Computed values

crystal & space group & system & functional & result \\
\hline
GaFeV & I4mm, tetragonal & (110) slab, 18.1-Å-thick slab & PBEsol & density of states N(E) averaged over approximately E$_{F}$ ± 0.2 eV 0.784 states/eV per atom \\
InY$_{3}$Mg$_{2}$ & P$\bar{3}$m1, trigonal & (10$\bar{1}$0) slab, 9.1-Å-thick slab & HSE06 & density of states N(E) averaged over approximately E$_{F}$ ± 0.2 eV 0.902 states/eV per atom \\
Co$_{3}$CsO$_{6}$ & C2/m, monoclinic & - & PBEsol & density of states N(E) averaged over approximately E$_{F}$ ± 0.2 eV 0.673 states/eV per atom; electron spin polarization in an energy window around E$_{F}$ -87.72 %; shear modulus (VRH average) 30.38 GPa; modulus of elasticity (Hill average) 79.87 GPa; largest local spin magnetic moment μ$_{spin}$ 0.523 Bohr magnetons; VRH Poisson's ratio 0.314 \\
PtTbP & P$\bar{6}$m2, hexagonal & - & PBEsol+SOC & density of states N(E) averaged over approximately E$_{F}$ ± 0.2 eV 2.608 states/eV per atom; largest local spin magnetic moment μ$_{spin}$ 5.705 Bohr magnetons; maximum absolute site-resolved orbital moment m$_{orb}$ 1.633 Bohr magnetons \\